Simulation summary

compound	system	method	remark	shortest distance from the molecule's H to an inhibitor's H [Å]	height of the precursor's Hf above the undisturbed layer's top heavy atom [Å]	net Bader charge of the adsorbed molecule [e]
amorphous HfO2 with 6.7 OH per nm²	tetrakis(dimethylamido)hafnium adsorbed on a full inhibitor layer of methoxytrimethylsilane (bound by SiMe3(OMe) + H* → SiC3H9* + CH4O; 2.5 per nm²), 1.19 nm² cell	r²SCAN+rVV10	one patch of a glass that a learned potential made	2.10	0.5	0.00